Si0.75Ge0.25(110)/SiO2 heterostructure with the Si0.75Ge0.25 epitaxially strained to Si, Si atom (bonded to 3 Si at 2.33 to 2.35 Å; 0.0 Å from the defect's centre; 0.5 Å into the Si0.75Ge0.25 from the interface) at a Si dangling bond (backed by three Si, a centre of the Pb family) (charge -1; 0.5 Å into the Si0.75Ge0.25 from the interface) in a stack / r2SCAN ΔSCF on HSE06 geometries (remark: atoms' shifts narrowly missed their lab check; one small model of the interface; the frozen core made Si's shifts 12% too large in test molecules) / core-level Si 2p binding-energy shift (relative to the same atom without the defect): -1.51 eV
SiO2 on InGaZnO4 (both amorphous, model 2), Si atom (bonded to 4 O at 1.58 to 1.72 Å; 2.9 Å from the defect's centre; 1.3 Å into the amorphous SiO2 from the interface) at an O vacancy (charge +2; 2.9 Å into the amorphous SiO2 from the interface) in a stack / r2SCAN ΔSCF on HSE06 geometries (remark: atoms' shifts narrowly missed their lab check; one small model of the interface; includes a wider rearrangement of the stack; atoms move off their sites; the frozen core made Si's shifts 12% too large in test molecules; not converged with the cell's size) / core-level Si 2p binding-energy shift (relative to the mean line inside the amorphous SiO2 without the defect): 1.18 eV
amorphous Al2O3 film on amorphous SiO2, Si atom (bonded to 4 O at 1.59 to 1.67 Å; 4.8 Å from the defect's centre; 1.3 Å into the amorphous SiO2 from the interface) at interstitial H (charge +1; 2.3 Å into the amorphous SiO2 from the interface) in a stack / PBEsol ΔSCF on HSE06 geometries (remark: atoms' shifts narrowly missed their lab check; one small model of the interface; includes a wider rearrangement of the stack; the frozen core made Si's shifts 12% too large in test molecules) / core-level Si 2p binding-energy shift (relative to the mean line inside the amorphous SiO2 without the defect): 0.50 eV / initial-state part of the Si 2p shift (relative to the mean line inside the amorphous SiO2 without the defect): 0.60 eV / final-state (screening) part of the Si 2p shift (relative to the mean line inside the amorphous SiO2 without the defect): -0.10 eV
SiO2 on Si(001) under 1.5% biaxial tension, Si atom (bonded to 3 Si at 2.37 to 2.48 Å; 2.1 Å from the defect's centre; 8.6 Å into the Si from the interface) at a Si vacancy (charge +1; spin moment 1 μB; 7.6 Å into the Si from the interface) in a stack / PBEsol ΔSCF on HSE06 geometries (remark: atoms' shifts narrowly missed their lab check; one small model of the interface; the mean of any spin-split line; the frozen core made Si's shifts 12% too large in test molecules) / core-level Si 2p binding-energy shift (relative to the mean line inside the Si without the defect): 0.38 eV
SiO2 layer on the 4H-SiC(1-100) surface, Si atom (bonded to 1 O at 1.76 Å and 3 C at 1.81 Å; 0.0 Å from the defect's centre; 0.6 Å into the 4H-SiC from the interface) at a Si dangling bond (backed by three C) (charge +1; 0.6 Å into the 4H-SiC from the interface) in a stack / r2SCAN ΔSCF on HSE06 geometries (remark: atoms' shifts narrowly missed their lab check; one small model of the interface; the frozen core made Si's shifts 12% too large in test molecules) / core-level Si 2p binding-energy shift (relative to the mean line inside the 4H-SiC without the defect): 1.65 eV
HfO2/SiO2 on strained Si0.75Ge0.25(001) lattice-matched in plane to Si, Si atom (bonded to 1 O at 1.65 Å, 2 Si at 2.32 to 2.35 Å and 1 Sb at 2.63 Å; bonded to the added Sb; 0.6 Å into the Si0.75Ge0.25 from the Si0.75Ge0.25/SiO2 interface at the channel's lower face) at a Si dangling bond (backed by two Ge and one Si) with Sb in place of the Si (charge 0; 0.2 Å into the Si0.75Ge0.25 from the Si0.75Ge0.25/SiO2 interface at the channel's lower face) in a stack / HSE06 ΔSCF (remark: atoms' shifts narrowly missed their lab check; one small model of the interface; the alloy is an ordered stand-in; the frozen core made Si's shifts 12% too large in test molecules) / core-level Si 2p binding-energy shift (relative to the same atom without the defect): -0.01 eV
pseudomorphic Si0.75Ge0.25/Si(001), Si atom (bonded to 3 Si at 2.35 Å and 1 Ge at 2.39 Å; 2.4 Å from the defect's centre; 7.6 Å into the Si0.75Ge0.25 from the other interface) at interstitial H (charge -1; 7.8 Å into the Si0.75Ge0.25 from the interface) in a stack / PBEsol ΔSCF on HSE06 geometries (remark: atoms' shifts narrowly missed their lab check; one small model of the interface; the frozen core made Si's shifts 12% too large in test molecules) / core-level Si 2p binding-energy shift (relative to the mean line inside the Si0.75Ge0.25 without the defect): -0.28 eV / initial-state part of the Si 2p shift (relative to the mean line inside the Si0.75Ge0.25 without the defect): -0.27 eV / final-state (screening) part of the Si 2p shift (relative to the mean line inside the Si0.75Ge0.25 without the defect): -0.01 eV
cubic Y2O3 [Ia-3], Si on Y's site next to interstitial H, charge 0, on the Y site with 6 O at 2.28 Å, atom: Si with 1 H at 1.45 Å and 3 O at 1.68 Å, part of the defect / HSE06 ΔSCF on r2SCAN geometries (remark: such values missed their lab check; the frozen core may make Si's shifts 10 to 20% too large) / core-level Si 2p binding-energy shift (relative to Si on Y's site at charge +1): -0.80 eV